Task: estimate the rev-vdW-DF2 result for decomposition of adsorbed CH₃CH₂C(O)CCHCCHCH to adsorbed CH₃CH₂C(O)CCHC and adsorbed C₂H₂ on the Mo(110) surface (remark: this method missed its lab check; the barrier may be too low, as DFT didn't follow the whole path).
Answer: activation energy from the adsorbed reactant 0.60 eV

Q: What does RPBE//rev-vdW-DF2 give for the reaction dmbd* → CH3C(CH)C(CH2)CH3* + H* on Ru(10-15) (dmbd: 2,3-dimethylbutadiene)?
A: The activation energy from the adsorbed reactant is 0.88 eV and the apparent activation energy relative to the gas-phase reactant is -0.79 eV.